Computed values

With PBEsol (partly with r2SCAN force constants) + T-matrix and Boltzmann transport, we obtain for an Au atom occupying a Si lattice site in 4H-SiC (4H polytype, hexagonal (h) Si site, neutral, 3 unpaired electrons, averaged over directions) (remark: the same calculation in r2SCAN missed its lab check; leaves out scattering by the defect's spin or reorientation; from a small supercell, whose images affect the defect strongly) a lattice thermal conductivity (LTC) with 1 × 10^17 defects/cm^3 at room temperature of 422 W/(m K), a lattice component of the thermal conductivity at room temperature with 1 × 10¹⁸ defects per cm³ of 397 W/(m K), a kL (300 K, defect conc. 1e19 cm⁻³) of 300 W/(m K) and a lattice contribution to the thermal conductivity at room temperature with 1 × 10²⁰ defects per cm³ of 130 W/(m K).
Calculations on a P atom occupying an O lattice site in monoclinic Ga2O3 (threefold (two tetrahedral Ga neighbors) O site, charge +1, P relaxed off the site, no free-carrier scattering, 1e20 defects/cm³, averaged over directions) with PBEsol (partly with r2SCAN force constants) + T-matrix and Boltzmann transport (remark: the same calculation in r2SCAN missed its lab check on dopants that give free carriers; the defect's scattering is probably a little low) yield a κph at room temperature for a 20 nm phonon-boundary scattering length of 4.79 W/(m K), a κph at room temperature for a 100 nm phonon-boundary scattering length of 7.36 W/(m K) and a κph at room temperature for a 1000 nm phonon-boundary scattering length of 11.1 W/(m K).
With r2SCAN + T-matrix and Boltzmann transport, we obtain for Ga on Al's site in alpha-Al2O3 [R-3c] (neutral, 1e20 defects/cm³, averaged over directions) (remark: this method missed its lab check) a κph at room temperature for a 20 nm phonon-boundary scattering length of 12.0 W/(m K), a κph at room temperature for a 100 nm phonon-boundary scattering length of 19.3 W/(m K) and a κph at room temperature for a 1000 nm phonon-boundary scattering length of 28.3 W/(m K).
With r2SCAN + T-matrix and Boltzmann transport, we obtain for an As atom occupying a N lattice site in wurtzite GaN (neutral, 1e20 defects/cm³, averaged over directions) (remark: this method missed its lab check) a LTC at room temperature with the defect modelled solely by its mass difference ΔM of 170 W/(m K) and a κL (300 K, defect IFC perturbation only) of 157 W/(m K).
With PBEsol (partly with r2SCAN force constants) + T-matrix and Boltzmann transport, we obtain for an In atom occupying a Be lattice site in alpha-BeO (charge -1, no free-carrier scattering, 1e20 defects/cm³, averaged over directions) (remark: the same calculation in r2SCAN missed its lab check on dopants that give free carriers; the defect's scattering is probably a little low; from a small supercell, whose images affect the defect strongly) a κph at room temperature for a 20 nm phonon-boundary scattering length of 36.7 W/(m K), a κph at room temperature for a 100 nm phonon-boundary scattering length of 66.1 W/(m K) and a κph at room temperature for a 1000 nm phonon-boundary scattering length of 89.2 W/(m K).
Calculations on an Al substitutional in diamond (C) (charge +1, 2 unpaired electrons, no free-carrier scattering, 1e20 defects/cm³) with r2SCAN + T-matrix and Boltzmann transport (remark: this method missed its lab check on dopants that give free carriers; leaves out scattering by the defect's spin or reorientation; rough, as its spin state depends on the k-points; sensitive to a small gap between the defect's levels) yield a LTC at room temperature with the defect modelled solely by its mass difference ΔM of 1090 W/(m K) and a κL (300 K, defect IFC perturbation only) of 718 W/(m K).
Calculations on the As interstitial in cubic BN (charge +3, no free-carrier scattering) with PBEsol (partly with r2SCAN force constants) + T-matrix and Boltzmann transport (remark: the same calculation in r2SCAN missed its lab check on dopants that give free carriers; the defect's scattering is probably a little low; rough, as it's largely extrapolated to long waves) yield a κ_lat(300 K) at a defect concentration of 1×10²¹ cm⁻³ of 65.9 W/(m K).
Calculations on As on B's site in zinc-blende BP [F-43m] (charge +2, no free-carrier scattering, 1e20 defects/cm³) with HSE06 (partly with r2SCAN force constants) + T-matrix and Boltzmann transport (remark: the same calculation in r2SCAN missed its lab check on dopants that give free carriers; from a small supercell, whose images affect the defect strongly) yield a LTC at room temperature with the defect modelled solely by its mass difference ΔM of 183 W/(m K) and a κL (300 K, defect IFC perturbation only) of 377 W/(m K).
With HSE06 (partly with r2SCAN force constants) + T-matrix and Boltzmann transport, we obtain for a Sc atom occupying a Ga lattice site in ZnInGaO4 [#160] (ordered model, neutral, 1e20 defects/cm³) (remark: the same calculation in r2SCAN missed its lab check; the real, disordered material conducts heat much less well) a lattice thermal conductivity perpendicular to the c axis at room temperature of 27.6 W/(m K) and a κL ∥ c at room temperature of 19.4 W/(m K).
Calculations on a Hf atom occupying an In lattice site in bixbyite In2O3 (C2-symmetric In site, charge +1, no free-carrier scattering, 1e20 defects/cm³) with HSE06 (partly with r2SCAN force constants) + T-matrix and Boltzmann transport (remark: the same calculation in r2SCAN missed its lab check on dopants that give free carriers; the defect's scattering is probably a little low) yield a κL (300 K, defect IFC perturbation only) of 12.5 W/(m K).
With HSE06 (partly with r2SCAN force constants) + T-matrix and Boltzmann transport, we obtain for a C atom occupying an O lattice site in monoclinic HfO2 [#14] (threefold O site, charge +4, C relaxed off the site, like an interstitial beside a vacancy, no free-carrier scattering, 1e20 defects/cm³, axes a < b < c) (remark: the same calculation in r2SCAN missed its lab check on dopants that give free carriers; the defect's scattering is probably a little low; the host's anharmonic force constants fit less well than usual) a lattice contribution to the thermal conductivity parallel to a at room temperature of 9.18 W/(m K), a phonon thermal conductivity in the b direction at room temperature of 9.59 W/(m K) and a lattice thermal conductivity perpendicular to the ab plane at room temperature of 8.12 W/(m K).
With HSE06 (partly with r2SCAN force constants) + T-matrix and Boltzmann transport, we obtain for the B interstitial in rock salt MgO (charge +3, no free-carrier scattering) (remark: the same calculation in r2SCAN missed its lab check on dopants that give free carriers; the defect's scattering is probably a little low) a lattice thermal conductivity (LTC) with 1 × 10^17 defects/cm^3 at room temperature of 54.8 W/(m K), a lattice component of the thermal conductivity at room temperature with 1 × 10¹⁸ defects per cm³ of 54.5 W/(m K), a kL (300 K, defect conc. 1e19 cm⁻³) of 51.5 W/(m K), a lattice contribution to the thermal conductivity at room temperature with 1 × 10²⁰ defects per cm³ of 36.2 W/(m K) and a κ_lat(300 K) at a defect concentration of 1×10²¹ cm⁻³ of 16.2 W/(m K).